Task: estimate the LAK on r2SCAN geometries result for an O atom (bonded to 1 In, 1 Ga and 1 Zn; 2.80 Å from the defect) at interstitial H (charge +1; as a hydroxyl; nearest metals Zn at 2.5 Å, Zn at 2.5 Å, Zn at 2.5 Å, In at 2.6 Å and In at 2.7 Å) in non-crystalline In–Ga–Zn oxide with [In]:[Ga]:[Zn] = 2:1:2 (remark: such values missed their lab check; a learned potential made the glass; the structure isn't a minimum in HSE06).
Answer: oxygen-17 quadrupolar coupling C_Q 3.80 MHz

Q: What does transition-state theory on rev-vdW-DF2//r2SCAN+rVV10 give for the reaction SiHCl3(g) → SiHCl2* + Cl* (dissociative adsorption) at the two atoms of one dimer (bare Ge and bare Ge) on H-terminated Si0.5Ge0.5(001)-(2×1) apart from the reaction site, pseudomorphically strained to Si (−2.0%) (2.36 nm² surface cell) (remark: r2SCAN+rVV10 missed its lab check on barriers; one random arrangement of the alloy)?
A: The log10 of the number of barrier crossings per second per free site from the gas at 1 Torr, 400 °C is -0.5, the log10 of the number of barrier crossings per second per free site from the gas at 1 Torr, 600 °C is -0.1, the log10 of the number of barrier crossings per second per free site from the gas at 1 Torr, 800 °C is 0.2, the log10 of the number of barrier crossings per second per free site from the gas at 1 Torr, 1000 °C is 0.4, the base-10 logarithm of the rate constant (s⁻¹) at 400 °C, with the adsorbed state as the initial state is 7.7 and the base-10 logarithm of the rate constant (s⁻¹) at 600 °C, with the adsorbed state as the initial state is 8.6.

Task: estimate the rev-vdW-DF2 result for N* on Rh(111) with 5.0 pre-adsorbed CH3C* per nm² (surface cell area 1.01 nm²).
Answer: net QTAIM charge on the adsorbate -0.70 e, adsorption-induced work function shift Δφ 0.04 eV and highest harmonic wavenumber of the adsorbate 532 cm^-1

Task: estimate the ωB97M-V/SMD//B3LYP-D4 result for Si–O bond cleavage in Si(OH)2F-OSi(OH)3 (a cluster model of SiO2) by OH⁻ in aqueous solution (no further explicit waters, etchant at 1 mol/L, associative path) (remark: this method missed its lab check; with so few waters the separated reactants lie too high, so the etchant seems too reactive).
Answer: electronic energy of the reactant complex relative to the isolated reactants -122.1 kJ/mol, relative electronic energy of TS1 (Si–O formation and H transfer, separated reactants set to zero) -92.9 kJ/mol, adduct-intermediate electronic energy measured from the reactants at infinite separation -140.8 kJ/mol, electronic energy ΔE of the second TS (rupture of the Si–O bond) measured from the separated reactants -96.4 kJ/mol and electronic energy of the product complex relative to the isolated reactants -111.3 kJ/mol